DFT results

We ran r²SCAN on Ti3Mo3AgAl (space group No. 146) and found that its calculated band gap is 0.00 eV.
We ran BEEF-vdW on ordered YSi0.75Ge1.25 (space group No. 5) and found that its density of states within about 0.4 eV of the Fermi level is 0.376 states/eV per atom and its energy of mixing from YSi2 and YGe2 in the I41/amd structure is 29.37 meV/atom.
We ran GGA-PBEsol on MgZn5S2Se4 (space group No. 8) (uniaxial [001] strain of -1.5%) and found that its static dielectric constant is 9.2.
We ran HSE on HfWO4 (space group No. 109) (remark: doubtful) and found that its calculated band gap is 0.70 eV.
When SiSe2 (space group Ibam) is calculated with AFQMC, the cohesive energy is 3.832 eV/atom. When SiSe2 (phase not stated) is measured, the cohesive energy is 3.61 eV per atom (heats of formation).
We ran HSE on Rh2SbAsSe2 (space group P21) and found that its calculated band gap is 1.14 eV.
When Al4P2AsSb (space group No. 38) ((001) biaxial strain, ε∥ = +1.5%, ε⊥ = 0) is calculated with r²SCAN, the energy relative to the unstrained cell is 5.415 meV/atom and the mean in-plane stress, positive in tension is 2.432 GPa.
When ScBiSb2Te6 (space group R3m) is calculated with optB86b-vdW, the calculated smallest direct gap is 0.502 eV.
When NaLuPoTe (space group No. 156) (3/3 superlattice) is calculated with GGA-PBEsol, the formation energy is -1.10 eV/atom.
When LiZnSb (space group F-43m) is calculated with PET-OMAD-S (machine-learned potential) (remark: without LO-TO splitting), the highest zone-center phonon frequency is 285 cm-1.
When Cd5ZnS3Se3 (space group No. 146) is calculated with DD-RSH-CAM, the calculated smallest direct gap is 2.164 eV.
We ran HSE on ZnGaAlS2O2 (space group No. 5) and found that its calculated smallest direct gap is 2.801 eV.
We ran r²SCAN on Hf6W3Pd2Au (space group No. 65) and found that its density is 15.30 g/cm³, its mean distance to the nearest neighbour is 2.849 Å, its lattice constant a is 4.715 Å, its lattice constant b is 14.14 Å, its lattice constant c is 6.614 Å and its mean distance from Pd to its 8 nearest neighbours is 2.914 Å.
We ran r2SCAN+rVV10 on MoCo2 (space group Immm) (+3% biaxial strain in the (001) plane) and found that its density of states within about 0.2 eV of the Fermi level is 0.781 states/eV per atom, its mean Fermi velocity is 3.587 10⁵ m/s, its spin polarisation near the Fermi level is -33.69 % and its largest spin moment on one atom is 1.513 μB.
We ran HSE on YSc4GaN6 (space group Pmmm) and found that its formation energy is -1.64 eV/atom.
We ran DFT-LDA on AuSnAs (space group No. 160) (remark: doubtful: it includes the strain energy of another functional's geometry) and found that its formation energy is 0.14 eV/atom.
When LaPtGe3 (space group I4mm) is calculated with N12, the formation energy is -0.84 eV/atom.
When Ti2SiSb3 (space group No. 115) is calculated with AM05 (remark: doubtful: it includes the strain energy of another functional's geometry), the formation energy is -0.45 eV/atom.
When CdZn2S3 (space group No. 119) ((001) biaxial strain, ε∥ = +3%, ε⊥ = 0) is calculated with DSH, the calculated smallest direct gap is 3.024 eV.
When LiCuGa2Se4 (space group No. 121) is calculated with HSE, the lowest optical phonon at the zone centre (negative if imaginary) is 71.79 cm⁻¹.
We ran PET-OMat-S (machine-learned potential) on YCoNi3Sn (space group No. 10) and found that its formation energy is -0.32 eV/atom.
When Sn2Te5 (space group No. 12) is calculated with r²SCAN, the hole mass (harmonic mean over directions) is 0.127 m_e.
We ran PET-MAD-S 1.6 (machine-learned potential) on AlBNP (space group No. 156) and found that its mean lattice thermal conductivity at 300 K is 199.1 W/(m K), its lattice thermal conductivity across the c axis at 300 K is 234.9 W/(m K), its lattice thermal conductivity along the c axis at 300 K is 127.6 W/(m K) and its mean lattice thermal conductivity at 300 K with a single isotope of each element is 203.9 W/(m K).
When Zn6S3Se2Te (space group No. 157) is calculated with PET-OMat-S (machine-learned potential), the shear modulus (Hill average) is 26.83 GPa, the Young's modulus (Hill average) is 69.68 GPa, the elastic constant C11 is 95.32 GPa, the elastic constant C12 is 43.26 GPa, the elastic constant C13 is 31.91 GPa and the elastic constant C33 is 114.8 GPa.